Computed values

| Formula | Space group | System | Functional | Remark | Result |
|---|---|---|---|---|---|
| GaInCu<sub>2</sub>O<sub>4</sub> | P-3m1 | (11-20) slab, film thickness 4.8 Å | PBE | - | mean distance to the nearest neighbour 1.884 Å; distance between the film's outermost nuclei 3.363 Å; shortest distance between two atoms 1.823 Å |
| B2 AlRu | - | (110) slab, film thickness 17.0 Å | PBE | - | mean distance to the nearest neighbour 2.593 Å; distance between the film's outermost nuclei 14.83 Å; shortest distance between two atoms 2.586 Å |
| Ag<sub>2</sub>Pd | - | slab cut parallel to the (001) plane, thickness ≈ 9 Å, indexed as {110} in the underlying cubic cell, Cu substituted for the outermost Ag | PBE | - | mean distance to the nearest neighbour 2.592 Å; height between the outermost atoms 6.497 Å; distance from a replaced site to the nearest atom of the rest of the film 2.554 Å |
| TiCrSe2 | P-3m1 | (10-10) surface, 9.5 Å film | PBE | - | mean distance to the nearest neighbour 2.549 Å; distance between the film's outermost nuclei 8.450 Å; shortest distance between two atoms 2.442 Å |
| Mg3Sn | - | (0001) film, about 10 Å thick, with Zn for the outermost Mg | PBEsol | - | mean distance to the nearest neighbour 2.867 Å; height between the outermost atoms 7.821 Å; distance from a replaced site to the nearest atom of the rest of the film 2.916 Å |
| MgSr | Pm-3m | (110) slab, film thickness 14.8 Å | PBE | - | mean distance to the nearest neighbour 3.535 Å; distance between the film's outermost nuclei 11.88 Å; shortest distance between two atoms 3.466 Å |
| CuCo | P2/m | (001) slab, film thickness 22.3 Å | PBEsol | - | mean distance to the nearest neighbour 2.418 Å; distance between the film's outermost nuclei 20.43 Å; shortest distance between two atoms 2.363 Å |
| TaSiC<sub>2</sub> | P6<sub>3</sub>mc | (10-10) slab, film thickness 5.6 Å | PBE | - | mean distance to the nearest neighbour 1.893 Å; distance between the film's outermost nuclei 5.130 Å; shortest distance between two atoms 1.823 Å |
| rhombohedral Ni<sub>3</sub>S<sub>2</sub> | - | (0001) slab, film thickness 14.0 Å | PBEsol | - | mean distance to the nearest neighbour 2.199 Å; distance between the film's outermost nuclei 12.90 Å; shortest distance between two atoms 2.150 Å |
| Nb2Mn | P-3m1 | (0001) surface, 5.7 Å film | PBE | doubtful | mean distance to the nearest neighbour 2.551 Å; distance between the film's outermost nuclei 4.243 Å; shortest distance between two atoms 2.404 Å |
| AlNiMnSi | F-43m | (110) slab, film thickness 4.0 Å | PBE | - | mean distance to the nearest neighbour 2.423 Å; distance between the film's outermost nuclei 2.611 Å; shortest distance between two atoms 2.377 Å |
| Nb2AsP | Imm2 | (010) surface, 3.4 Å film | PBEsol | - | mean distance to the nearest neighbour 2.429 Å; distance between the film's outermost nuclei 4.778 Å; shortest distance between two atoms 2.394 Å |